Computed values

| compound | system | functional | remark | change in the same atom's O 1s binding energy on introducing the defect [eV] |
|---|---|---|---|---|
| SiO2 on Si(001) (model 4) | O atom (bonded to 2 Si at 1.64 Å with an angle of 130°; 3.6 Å from the defect's centre; 1.2 Å into the amorphous SiO2 from the interface) at a Si dangling bond (backed by three Si, a model of the Pb1 centre) (charge 0; spin moment 1 μB; 0.8 Å into the Si from the interface) in a stack | r2SCAN ΔSCF on HSE06 geometries | atoms' shifts narrowly missed their lab check; one small model of the interface; the mean of any spin-split line | -0.02 |